{"formula": "amorphous In-Zn oxide (In:Zn = 1:5)", "case": "O atom (bonded to 1 In and 3 Zn at 1.94 to 2.20 Å), defect-free, quenched sample 1", "xc": "HSE06 on r2SCAN geometries", "remark": "such values missed their lab check; a learned potential made the glass", "¹⁷O NMR quadrupolar coupling parameter C_Q [MHz]": -2.78}
{"formula": "amorphous 1:3:6 indium-gallium-zinc oxide", "case": "O atom (bonded to 1 Ga and 3 Zn; 3.30 Å from the defect) at an O vacancy holding two H (charge 0; as two H on metals; the missing O was bonded to 1 In, 1 Ga and 1 Zn; nearest metals Ga at 2.2 Å, Zn at 2.2 Å, In at 2.3 Å, Zn at 3.3 Å and Zn at 3.5 Å)", "xc": "r2SCAN", "remark": "such values missed their lab check; a learned potential made the glass", "¹⁷O NMR quadrupolar coupling parameter C_Q [MHz]": 0.78, "quadrupolar asymmetry": 0.88}
{"formula": "InGaZnO4 in the amorphous phase", "case": "O atom (bonded to 1 In and 2 Ga; 3.07 Å from the defect) at an O vacancy holding two H (charge 0; as two H on metals; the missing O was bonded to 2 Ga and 1 Zn; nearest metals Ga at 1.7 Å, Ga at 1.9 Å, Zn at 2.0 Å, Zn at 3.8 Å and In at 3.9 Å)", "xc": "HSE06 on r2SCAN geometries", "remark": "such values missed their lab check; a learned potential made the glass", "¹⁷O NMR quadrupolar coupling parameter C_Q [MHz]": 5.85}
{"formula": "amorphous ternary oxide containing indium and gallium in a mole ratio of 2 to 1", "case": "O atom (bonded to 3 In and 1 Ga; 2.94 Å from the defect) at an O vacancy holding one H (charge -1; as H on metal; the missing O was bonded to 3 In and 1 Ga; nearest metals In at 1.7 Å, Ga at 2.2 Å, In at 2.2 Å, Ga at 2.5 Å and Ga at 3.5 Å)", "xc": "HSE06 on r2SCAN geometries", "remark": "such values missed their lab check; a learned potential made the glass; metals trap two of the electrons, and in HSE06 such forms are almost never as stable as charge +1", "¹⁷O NMR quadrupolar coupling parameter C_Q [MHz]": 2.93}
{"formula": "amorphous 1:3:2 indium-gallium-zinc oxide", "case": "O atom (bonded to 2 Ga and 1 Zn; 2.96 Å from the defect) at an O vacancy holding one H (charge +1; as H on metal; the missing O was bonded to 1 Ga and 3 Zn; nearest metals Ga at 1.7 Å, Zn at 2.1 Å, Zn at 2.1 Å, Zn at 2.3 Å and Ga at 3.0 Å)", "xc": "LAK on r2SCAN geometries", "remark": "such values missed their lab check; a learned potential made the glass", "¹⁷O NMR quadrupolar coupling parameter C_Q [MHz]": 4.39}
{"formula": "amorphous 1:1:4 indium-gallium-zinc oxide", "case": "O atom (bonded to 4 Zn; 3.29 Å from the defect) at interstitial H (charge -1; as H on metal; nearest metals Zn at 1.7 Å, In at 1.9 Å, Zn at 2.5 Å, In at 2.9 Å and Zn at 3.2 Å)", "xc": "LAK on r2SCAN geometries", "remark": "such values missed their lab check; a learned potential made the glass; usually not the lowest form at this charge", "¹⁷O NMR quadrupolar coupling parameter C_Q [MHz]": -1.14}
{"formula": "Ga2O3 in the amorphous phase", "case": "O atom (bonded to 3 Ga; 2.72 Å from the defect) at an O vacancy holding one H (charge -1; as H on metal; the missing O was bonded to 3 Ga; nearest metals Ga at 1.1 Å, Ga at 1.6 Å, Ga at 2.5 Å, Ga at 3.1 Å and Ga at 3.4 Å)", "xc": "HSE06 on r2SCAN geometries", "remark": "such values missed their lab check; a learned potential made the glass; metals trap two of the electrons, and in HSE06 such forms are almost never as stable as charge +1", "¹⁷O NMR quadrupolar coupling parameter C_Q [MHz]": 6.71}
{"formula": "amorphous 1:1:2 indium-gallium-zinc oxide", "case": "O atom (bonded to 2 In and 2 Zn; 3.66 Å from the defect) at an O vacancy (charge 0; the missing O was bonded to 3 In and 1 Zn; nearest metals In at 1.8 Å, Zn at 1.8 Å, In at 2.2 Å, In at 2.9 Å and Zn at 3.7 Å)", "xc": "HSE06 on r2SCAN geometries", "remark": "such values missed their lab check; a learned potential made the glass", "¹⁷O NMR quadrupolar coupling parameter C_Q [MHz]": 2.25}